First-principles data

r²SCAN gives ScGaAl2N4 [Pmm2] (+2% biaxial strain in the (001) plane, other dimensions held) a mean nearest-neighbor separation of 1.959 Å, a distance from aluminum to the closest atom in its first coordination shell of 1.935 Å and a longest Al bond length in the first coordination shell of 1.943 Å.
r²SCAN predicts that Sc3InN4 [Pmmm] (+2.4% biaxial strain in the (010) plane, other dimensions held) has a mean nearest-neighbor separation of 2.279 Å, a distance from scandium to the closest atom in its first coordination shell of 2.278 Å and a longest Sc bond length in the first coordination shell of 2.338 Å.